AuCaAs (11-20) surface (space group P-6m2), slab thickness = 6.5 Å
functional: BEEF-vdW
remark: doubtful: the k-mesh, or the interpolation on it, may be too coarse
average DOS within approximately ±0.2 eV of the Fermi level: 0.242 states/eV per atom

CoLa2Ba2Te2O12 (space group R-3), neutral Co_{La}, calculated in a cell of 38 atoms
functional: HISS
calculated HOMO-LUMO gap: 0.700 eV
total magnetization of the cell: 10 μB
largest local magnetic moment (spin contribution): 3.154 μB